Compound & Space group & Theory & Remark & E_form [eV atom⁻¹] \\
\hline
FeCdSn2SbAs3 & Cm & HSE06 & not the ground state; doubtful: it includes the strain energy of another functional's geometry & -0.11 \\